{"formula": "amorphous InGaZnO₄ (a-InGaZnO₄)", "case": "Ga atom (bonded to 4 O; to 5 O without the defect; 2.60 Å from the defect) at an O vacancy holding one H (charge -1; as H on metal; the missing O was bonded to 1 In and 2 Ga; nearest metals Ga at 1.5 Å, Zn at 1.6 Å, Zn at 2.3 Å, Ga at 2.5 Å and Ga at 3.0 Å)", "xc": "HSE06 on r2SCAN geometries", "remark": "such values missed their lab check; a learned potential made the glass; metals trap two of the electrons, and in HSE06 such forms are almost never as stable as charge +1", "⁷¹Ga quadrupole coupling C_Q (eQV_zz/h) [MHz]": 30.0}